| Formula | Space group | System | Functional | Calculated band gap [eV] |
|---|---|---|---|---|
| monoclinic W₂Mo₂SeTe₇ | Cm, No. 8 | +2% biaxial strain parallel to (100), zero out-of-plane strain | DFT-HSE06 | 0.90 |